hexagonal Mg₃Pt₃Au₂B [P6̄2m] | r2SCAN | bulk modulus K: 141 GPa
ScSe [R3m] | r2SCAN | E_f: -1.79 eV atom⁻¹
orthorhombic HfTi₂TaNbC₅ [Imm2] | r2SCAN | atomic volume: 11.1 Å³/atom
orthorhombic zinc monouranate [Imma] | r2SCAN | net magnetic moment μ: 0.00 Bohr magnetons per atom
trigonal Mg₁₅Te₄Se₁₁ [P3̄m1] | r2SCAN | ion-clamped dielectric constant (r²SCAN): 6.29
orthorhombic RuSeS [Pmn2₁] | r2SCAN | atomic volume: 16.9 Å³/atom
tetragonal ordered W₀.₅Mo₀.₅B [I4₁md] | LDA | net magnetic moment μ: 0.00 Bohr magnetons per atom
trigonal BaBe₂As₂ [P3̄m1] | r²SCAN+rVV10 | calculated band gap: 0.30 eV
orthorhombic Sr₂Ga [Pnma], (100) surface | r2SCAN | molecular CH₄ adsorption energy (DFT, r2SCAN): -0.09 eV
Cr3Si-type trimolybdenum silicide | r2SCAN | bulk modulus K: 265 GPa
orthorhombic MnSn₃O₈ [Pmmm] | r²SCAN+rVV10 | ρ: 6.60 g/cm³ | ΔE vs. competing phases: 53 meV/atom | cohesive energy per atom: 4.99 eV atom⁻¹
Mg8MoCd8Sn15As32 [P-4] | r²SCAN+rVV10 | atomic volume: 27.5 Å³/atom